Formula & Symmetry & Theory & Surface energy [J/m²] \\
\hline
Zn$_3$RhMg$_2$(11$\bar{2}$0) & R$\bar{3}$m & DFT-r2SCAN & 1.33 \\
Ni$_9$MgLu$_2$(10$\bar{1}$4) & R3m & DFT-r2SCAN & 2.07 \\
Al$_8$GaIn$_3$Sb$_{12}$(1 $\bar{3}$ 2) & P1 & DFT-r2SCAN & 0.58 \\
CuSr$_2$TeO$_6$(1 0 0) & I4/m & r2SCAN+U+rVV10 & 1.48 \\